r2SCAN+rVV10 on rev-vdW-DF2 geometries gives an ordered monolayer of the thiol C2H6S (R-SH → RS* + ½ H2, R = ethyl) on clean copper (111) surface (4.55 molecules per nm², 1 per cell) (remark: this kind of calculation missed its lab check; without the metal adatoms that real thiolates bind; such changes were mostly too negative) a change in work function on coating of -1.33 eV.